Calculated properties

α-In$_{2}$Se$_{3}$-type monolayer of Ga$_{2}$SSe$_{2}$ (Se-Ga-S-Ga-Se from the bottom), uniform polarization reversal at fixed lattice, starting with the fourfold metal below and sixfold above, s is the path length over all atoms
functional: r2SCAN+rVV10
remark: not checked against measurements
electrostatic potential step at s = 2.27 Å (vacuum above minus below): 0.00 V